DFT results

monoclinic ordered W<sub>0.25</sub>Mo<sub>0.75</sub>S<sub>0.75</sub>Te<sub>1.25</sub> (Pm) by rev-vdW-DF2 => lattice constant a 5.830 Å, lattice constant b 3.393 Å, lattice constant c 13.95 Å, density 7.262 g/cm³, mean distance to the nearest neighbour 2.542 Å, β of the conventional cell 92.20 °
LiScNiF6 (P321) by PBE+U => lattice constant a 8.874 Å, lattice constant c 4.646 Å
SrTi3O6 (R32) by PBEsol => lattice constant a 5.374 Å, lattice constant c 13.36 Å, density 4.879 g/cm³, mean distance to the nearest neighbour 1.987 Å
YScB2O6 (R-3), +3% biaxial strain in the (0001) plane by PBE => lattice constant a 5.040 Å, lattice constant c 15.54 Å, density 3.665 g/cm³, mean distance to the nearest neighbour 1.568 Å, shortest distance from Sc to its first shell of neighbours 2.164 Å, longest distance from Sc to its first shell of neighbours 2.164 Å